Calculated properties

formula & case & theory & distance from the Hf solute to the nearest Mo atom [Å] & Hf solute charge from Bader analysis [e] & Hf solute Voronoi volume [Å3] \\
\hline
Hf-doped Σ3 (112)[1-10] symmetric tilt grain boundary in bcc Mo & most stable site, one solute atom per 0.73 nm² & r2SCAN & 2.79 & 1.20 & 17.0 \\